First-principles data

amorphous indium gallium zinc oxide with an atomic ratio of In:Ga:Zn = 1:1:2, Zn atom (bonded to 4 O; 3.99 Å from the defect) at interstitial H (charge -1; as a hydroxyl; nearest metals Zn at 2.6 Å, Zn at 2.6 Å, Ga at 2.6 Å, Ga at 2.6 Å and In at 2.9 Å) by DFT-r2SCAN (remark: not checked against measurements; a learned potential made the glass; metals trap two of the electrons, and in HSE06 such forms are almost never as stable as charge +1; includes a lasting rearrangement of the glass; without the cell's charged background, about 0.2 eV higher per unit of positive charge; with the core hole its sign may differ) -> Zn 1s BE shift (initial state only) vs. mean Zn BE of the defect-free film -0.24 eV, Zn 1s BE shift (initial state only, same atom, defective minus pristine) -0.16 eV
ζ-Nb₂O₅, silicon interstitial (Siᵢ) by r2SCAN with HSE06 band edges + a polaron self-interaction correction (remark: a lower state may be missing; the host's gap is unsure) -> trap level E_t − E_v (4+/3+) 3.17 eV, trap depth E_c − E_t (4+/3+) 0.89 eV
Si(001)/Si₄O₅N₂ interface, Si dangling bond (backed by three Si, a centre of the Pb family) near the interface, 0.9 Å into the Si from interface 1, total charge 0, reaction: Si-H + H′2 → Si-H′ + HH′ by RPBE (remark: one path at one site in one model; the same calculation in HSE06 missed its lab check) -> forward barrier height 1.84 eV, energy of the transition state relative to the final state 1.82 eV, energy of reaction (final minus initial state) 0.02 eV
gaseous P(SH), name: (sulfanyl)phosphorus by r2SCAN-D4//ωB97X-D3(BJ) (remark: the singlet is spin-contaminated, so the true gap may differ much; a ground state's spin is unsure) -> E_el(S = 0) − E_el(S = 1) 0.13 eV